Computed values

## Mg4AuAl (I422, #97)
BEEF-vdW results
volume per atom: 20.8 Å^3/atom

## NaLiCd3O4 (Cm, #8)
GGA-PBEsol results
volume per atom: 14.0 Å^3/atom

## Ga2AlP3 (P3m1, #156), under biaxial strain of +2% in the (0001) plane
GGA-PBEsol results
volume per atom: 20.8 Å^3/atom

## ZrSe (P63mc, #186)
r2SCAN-L results
volume per atom: 24.2 Å^3/atom

## VMoSi2C4 (P3m1, #156), pressurized to 4 GPa
HSE06 results
volume per atom: 11.0 Å^3/atom

## Cu3O (P-31m), at 3 GPa
AM05 results
volume per atom: 10.4 Å^3/atom

## HfZrIn (P4/nmm, #129), under biaxial strain of -2.4% in the (110) plane
GGA-PBEsol results
volume per atom: 21.6 Å^3/atom

## ZnCdTe2 (Cm, #8)
r²SCAN results
volume per atom: 31.7 Å^3/atom

## RbMgSbI6 (P312, #149)
r²SCAN results
volume per atom: 46.3 Å^3/atom

## BaIr (P63/mmc, #194)
LAK results
volume per atom: 31.8 Å^3/atom

## Ga4N2PAs (I-42m)
r2SCAN+D3(BJ) results
volume per atom: 15.7 Å^3/atom

## FeRh3Al2 (P4/mmm, #123), +3% uniaxial deformation along [100]
HISS results
volume per atom: 13.3 Å^3/atom